At the phonons alone in PBEsol, at 300 K level, CoGe$_6$Lu$_2$ (space group C2/m) shows an electron mean free path at 300 K of 5.0 nm.
According to DFT (r2SCAN), MnPd$_2$ (space group Pnma) has a crystal density of 9.98 g cm⁻³, a formation energy ΔE$_{cp}$ relative to the most competing phases of -14 meV/atom, an E$_{coh}$ of 4.26 eV per atom and a N(E$_F$) of 0.20 per eV per atom.